Simulation summary

r2SCAN meta-GGA predicts that a (102) slab of ordered Mg0.25Hg0.25Zn0.5S [I-42m, No. 121] (top layer MgHgZn2S4, then MgHgZn2S4) has a calculated surface electronic gap of 2.06 eV.
r2SCAN meta-GGA gives a (100) slab of BaCa4Cu2N4 [P4/ncc, No. 130] (top layer a half-occupied layer of Ba, then CaN) a calculated surface electronic gap of 0.44 eV.
r2SCAN meta-GGA gives a (110) slab of ordered MgSn0.5Ge0.5N2 [Pmn2_1, No. 31] (top layer GeN, then MgN) a calculated surface electronic gap of 1.54 eV.
r2SCAN meta-GGA predicts that a (11-1) slab of Zn3Ta2O8 [C2/c, No. 15] (top layer 2 O, then Zn and ZnTaO) has a calculated surface electronic gap of 3.96 eV.
r2SCAN+U gives the (010) surface of Ni(VO)2(PO4)2 [P21/c] (ending in half a plane of O over V) a calculated surface electronic gap of 1.71 eV.
r2SCAN meta-GGA gives a (111) slab of strontium thiocyanate [C2/c, No. 15] (top layer S, then C) a calculated surface electronic gap of 4.08 eV.
r2SCAN+U gives a (010) slab of BaMn2O3 [Immm, No. 71] (top layer BaMn2O3, then BaMn2O3) a calculated surface electronic gap of 1.87 eV.
r2SCAN+U gives the (110) surface of Fe2(OH)3Cl [C2/m] (ending in half a plane of Fe over H) a calculated surface electronic gap of 1.13 eV.
r2SCAN meta-GGA gives the (001) surface of B-Nb2O5 [C2/c] (ending in O over O) a calculated surface electronic gap of 3.05 eV.
r2SCAN+rVV10 gives a (010) slab of SrSnS2 [P2_1/c, No. 14] (top layer SrSnS, then S) a calculated surface electronic gap of 1.54 eV.
r2SCAN+U gives a (100) slab of inverse trirutile Cr2WO6 (top layer 3 O, then Cr2W) a calculated surface electronic gap of 1.14 eV.
r2SCAN meta-GGA gives the (210) surface of BaSi2O5 [Pnma] (ending in half a plane of O over O and Ba) a calculated surface electronic gap of 4.17 eV.
r2SCAN+rVV10 gives a (11-20) slab of silver triflate [R-3, No. 148] (top layer a half-occupied layer of Ag2C2S2, then F) a calculated surface electronic gap of 3.33 eV.
r2SCAN+rVV10 predicts that a (110) slab of C10H8CoN2S2 [C2/c, No. 15] (top layer H, then H, C, C, H, CoN, N, CH, C, S and C2S) has a calculated surface electronic gap of 0.79 eV.
r2SCAN meta-GGA predicts that the (001) surface of BaY2ZnO5 [Pnma] (ending in BaO over Y) has a calculated surface electronic gap of 2.86 eV.
r2SCAN+rVV10 gives the (103) surface of BaMnBiF [P4/nmm] (ending in Ba over MnBiF) a calculated surface electronic gap of 1.02 eV.
r2SCAN meta-GGA gives a (110) slab of In2MoO6 [P4_2/mnm, No. 136] (top layer O, then 2 O) a calculated surface electronic gap of 0.98 eV.
r2SCAN meta-GGA predicts that a (001) slab of BaMgSi [Pnma, No. 62] (top layer Ba, then Si) (remark: The ionisation energy lies outside the usual range, so it may be wrong) has a calculated surface electronic gap of 0.06 eV.
r2SCAN+U predicts that a (100) slab of TaVO4 [I4_1md, No. 109] (top layer O, then TaVO2) has a calculated surface electronic gap of 0.68 eV.
r2SCAN meta-GGA predicts that a (110) slab of diamond-cubic germanium [Fd-3m, No. 227] (top layer Ge, then Ge) has a calculated surface electronic gap of 0.00 eV.
r2SCAN+rVV10 gives a (100) slab of Ba2ZnSbP [P2_1/m, No. 11] (top layer P, then Ba) a calculated surface electronic gap of 0.63 eV.
r2SCAN meta-GGA gives the (110) surface of Zn4B6O12S [I-43m] (ending in half a plane of B over 2 O) a calculated surface electronic gap of 4.14 eV.
r2SCAN+rVV10 gives a (001) slab of SrAg2SiSe4 [I222, No. 23] (top layer Ag, then 2 Se) a calculated surface electronic gap of 0.50 eV.
r2SCAN meta-GGA gives the (001) surface of Sr3B2S6 [C2/c] (ending in S over Sr) a calculated surface electronic gap of 2.66 eV.
r2SCAN meta-GGA predicts that a (001) slab of Cu2ZrF8 [I222, No. 23] (top layer Cu, then 2 F) has a calculated surface electronic gap of 2.09 eV.
r2SCAN meta-GGA predicts that a (100) slab of SRO [C2/m, No. 12] (top layer O, then Sr) has a calculated surface electronic gap of 0.81 eV.
r2SCAN meta-GGA predicts that a (10-10) slab of silver fluoride [P6_3/mmc, No. 194] (top layer Ag, then 2 F) has a calculated surface electronic gap of 0.00 eV.
r2SCAN meta-GGA gives a (01-12) slab of dolomite-type MgSn(BO3)2 (top layer a half-occupied layer of B2O2, then 2 O) a calculated surface electronic gap of 4.15 eV.
r2SCAN meta-GGA predicts that a (010) slab of Ag2CdSiSe2S2 [Fmm2, No. 42] (top layer a half-occupied layer of Ag, then Se) has a calculated surface electronic gap of 0.95 eV.
r2SCAN+U predicts that a (100) slab of MnOF [C2/m, No. 12] (top layer F, then Mn2O2) has a calculated surface electronic gap of 1.51 eV.
r2SCAN+rVV10 predicts that a (102) slab of ordered CdTe0.5S0.5 [I-42d, No. 122] (top layer Cd, then Cd2Te2S2) has a calculated surface electronic gap of 1.18 eV.
r2SCAN meta-GGA predicts that a (100) slab of yttrium pentaphosphide [P2_1/m, No. 11] (top layer a half-occupied layer of Y, then 3 P) has a calculated surface electronic gap of 0.20 eV.